Computed values

Within LAK on r2SCAN geometries, an In atom (bonded to 6 O; 3.95 Å from the defect) at interstitial H (charge -1; as a hydroxyl; nearest metals Ga at 2.5 Å, Ga at 2.6 Å, Zn at 2.6 Å, In at 2.7 Å and Ga at 2.8 Å) in amorphous InGaZnO4 (cooled at 270 K/ps) (remark: such values missed their lab check, which had only other elements; a learned potential made the glass; it may ionize in a larger cell; metals trap two of the electrons, and in HSE06 such forms are almost never as stable as charge +1; includes a lasting rearrangement of the glass) is found to have a quadrupole coupling constant C_Q of ¹¹⁵In of 181 MHz.